DFT results

formula; system; method; remark; shortest pseudocubic lattice parameter [angstrom]; intermediate axis length of the pseudocubic unit cell [angstrom]; longest pseudocubic lattice constant [angstrom]
monoclinic Hf0.5Zr0.5O2, space group P21/c, doped with strontium (6.25% of cation sites) and containing 3.12% compensating oxygen vacancies; 0% biaxial strain relative to the polar phase's (001) plane, lowest-energy orientation for this phase, one Hf15Zr15Sr2O62 SQS cell; PBEsol; not checked against measurements; 5.040; 5.266; 5.297
P42/nmc tetragonal ZrO2 containing 6.25% germanium on the metal sites; +3% biaxial strain relative to the polar phase's (111) plane, lowest-energy orientation for this phase, one Zr30Ge2O64 SQS cell; LDA; "not checked against measurements; the tetragonal cell is distorted, and is tetragonal only on average"; 5.058; 5.094; 5.198
monoclinic (P21/c) HfO2 with Al on 6.25% of the cation sites and compensating vacancies on 1.56% of the O sites; clamped to the polar phase's (111) plane at -1% biaxial strain, in its own lowest orientation, one quasi-random Hf30Al2O63 cell; PBEsol; "not checked against measurements; the monoclinic phase is strongly distorted"; 5.027; 5.116; 5.328
monoclinic ZrO2, space group P21/c, doped with cadmium (3.12% of cation sites) and containing 1.56% compensating oxygen vacancies; stress-free, Zr31CdO63 SQS supercell, one configuration; PBEsol; not checked against measurements; 5.137; 5.212; 5.307
monoclinic (P21/c) ZrO2 with Al on 6.25% of the cation sites and compensating vacancies on 1.56% of the O sites, with the dopants filling adjacent cation planes in turn, normal to the polar phase's b axis; stress-free, Zr30Al2O63 cell; PBEsol; not checked against measurements; 5.113; 5.176; 5.303
Sr-doped tetragonal (P42/nmc) HfO2 with Sr on 3.12% of cation sites and compensating vacancies on 1.56% of O sites; stress-free, Hf31SrO63 SQS supercell, one configuration; r2SCAN+rVV10; "not checked against measurements; the tetragonal cell is distorted, and is tetragonal only on average"; 5.082; 5.085; 5.172
HfO2 in the orthorhombic Pbcn structure with 6.25% Fe on the cation sublattice and 1.56% charge-compensating vacancies on the O sublattice; stress-free, Hf30Fe2O63 SQS supercell, one configuration; PBEsol; not checked against measurements; 4.899; 5.188; 5.694
La-doped tetragonal (P42/nmc) Hf0.5Zr0.5O2 with La on 6.25% of cation sites and compensating vacancies on 1.56% of O sites; +1% biaxial strain relative to the polar phase's (111) plane, lowest-energy orientation for this phase, one Hf15Zr15La2O63 SQS cell; PBEsol; "not checked against measurements; the tetragonal cell is distorted, and is tetragonal only on average"; 5.108; 5.129; 5.223
antipolar Pbca-Hf0.5Zr0.5O2 with 6.25% of the host cations replaced by aluminum and 1.56% of the oxygen sites left vacant to compensate; -2% biaxial strain relative to the polar phase's (111) plane, lowest-energy orientation for this phase, one Hf15Zr15Al2O63 SQS cell; PBEsol; not checked against measurements; 4.950; 5.019; 5.174
antipolar orthorhombic (Pbca) HfO2 with Al on 6.25% of the cation sites and F on 3.12% of the anion sites; stress-free, one quasi-random Hf30Al2O62F2 cell; PBEsol; not checked against measurements; 4.980; 5.039; 5.187
Sm-doped tetragonal (P42/nmc) Hf0.5Zr0.5O2 with Sm on 12.5% of cation sites and compensating vacancies on 3.12% of O sites; stress-free, Hf14Zr14Sm4O62 SQS supercell, one configuration; PBEsol; "not checked against measurements; the tetragonal cell is distorted, and is tetragonal only on average; nearer to cubic than to tetragonal"; 5.122; 5.136; 5.137
La-doped tetragonal (P42/nmc) ZrO2 with La on 12.5% of cation sites and compensating vacancies on 3.12% of O sites; 0% biaxial strain relative to the polar phase's (111) plane, lowest-energy orientation for this phase, one Zr28La4O62 SQS cell; LDA; not checked against measurements; 5.112; 5.113; 5.154